Simulation summary

At the r²SCAN+rVV10 level, Cu2ZnSiSe2S2 in C2 shows a D_calc of 4.79 g cm⁻³, an energy relative to the most stable decomposition products of 10 meV/atom and an energy of cohesion of 3.86 eV per atom. According to vdW-DF3-opt2, Pb2Bi2Te5 in P-3m1 has a D_calc of 7.86 g cm⁻³ and an energy relative to the most stable decomposition products of 5 meV/atom. In experiments on Pb2Bi2Te5 (Pb2Bi2Se5 type, P-3m1), the density is 8.1 g/cm³ (film, from lattice parameters, electron diffraction). According to r²SCAN, Pr4Sb3Se in P2/c has a D_calc of 6.52 g cm⁻³, an energy relative to the most stable decomposition products of 1 meV/atom and a density of states at the Fermi energy of 0.26 per eV per atom. At the r²SCAN level, Mn6GeSi in C2/m shows a D_calc of 6.65 g cm⁻³, an energy relative to the most stable decomposition products of 38 meV/atom, an energy of cohesion of 3.67 eV per atom and a density of states at the Fermi energy of 0.71 per eV per atom. According to r²SCAN+rVV10, RbHf4S8 in R-3m has a D_calc of 4.81 g cm⁻³, an energy relative to the most stable decomposition products of -1 meV/atom, an energy of cohesion of 5.85 eV per atom and a density of states at the Fermi energy of 0.32 per eV per atom. At the r²SCAN level, samarium(III) arsenate in I4_1/amd shows a D_calc of 5.79 g cm⁻³ and an energy relative to the most stable decomposition products of -262 meV/atom. At the r²SCANh level, Ag7Cd4ZnGe4S16 in P1 shows a D_calc of 4.69 g cm⁻³ and an energy relative to the most stable decomposition products of 50 meV/atom. At the r²SCAN+U level, Cu16In7SbO32 in C2 shows a D_calc of 7.04 g cm⁻³ and an energy relative to the most stable decomposition products of 54 meV/atom. According to r²SCAN, CeNiZn in P-62m has a D_calc of 8.12 g cm⁻³, an energy relative to the most stable decomposition products of 29 meV/atom, an energy of cohesion of 3.73 eV per atom and a density of states at the Fermi energy of 1.06 per eV per atom. At the rev-vdW-DF2 level, 1T-hafnium disulphide shows a D_calc of 6.08 g cm⁻³ and an energy relative to the most stable decomposition products of -68 meV/atom. In experiments on it, the density is 6.03 g/cm³ (hexagonal, theoretical density). According to r²SCAN, Rh2HfGa in I4/mmm has a D_calc of 12.33 g cm⁻³, an energy relative to the most stable decomposition products of -78 meV/atom, an energy of cohesion of 6.00 eV per atom and a density of states at the Fermi energy of 0.24 per eV per atom. According to r²SCAN, CaO3 in Aea2 has a D_calc of 3.03 g cm⁻³, an energy relative to the most stable decomposition products of 89 meV/atom and an energy of cohesion of 4.19 eV per atom. At the r²SCAN level, Sc6Se5 in C2/m shows a D_calc of 4.72 g cm⁻³, an energy relative to the most stable decomposition products of 58 meV/atom, an energy of cohesion of 4.96 eV per atom and a density of states at the Fermi energy of 0.56 per eV per atom. At the r²SCAN level, OsNb8Mo3O32 in P1 shows a D_calc of 4.66 g cm⁻³, an energy relative to the most stable decomposition products of 36 meV/atom and an energy of cohesion of 6.27 eV per atom. According to r²SCAN, HfGeTe in P4/nmm has a D_calc of 8.83 g cm⁻³, an energy relative to the most stable decomposition products of -23 meV/atom, an energy of cohesion of 4.93 eV per atom and a density of states at the Fermi energy of 0.20 per eV per atom. In experiments on it, the density is 9.88 g/cm³ (tetragonal, X-ray density). At the r²SCAN level, CsCl-type zirconium cobalt shows a D_calc of 7.54 g cm⁻³, an energy of cohesion of 5.53 eV per atom and a density of states at the Fermi energy of 0.52 per eV per atom. Experiment gives ZrCo (Pm-3m) a density of 7.7 g/cm³.